{"formula": "α-aluminum oxide", "sg": "R-3c", "case": "hafnium dopant on an aluminum site complexed with an interstitial hydrogen atom (Hf_Al–H_i), charge -2, C1 symmetry, atom: the defect's H, with 1 Al and 1 Hf as neighbours", "xc": "r²SCAN", "bond angle θ(Al-H-Hf) [°]": 100}